- ordered In0.5Al0.5P [P-4m2, #115], O interstitial defect (O_i): r2SCAN meta-GGA nearest-neighbour distance d_NN of O (neighbour: P), charge 0 1.61 Å, nearest-neighbour distance d_NN of O (neighbour: Al), charge -2 1.83 Å